DFT results

At the r2SCAN level, Ti4As3 [I-43d] shows a cell volume per atom of 16 Å³ per atom. According to r²SCAN+rVV10, Ba2Mg2As3 [C2/m] has a cell volume per atom of 28 Å³ per atom.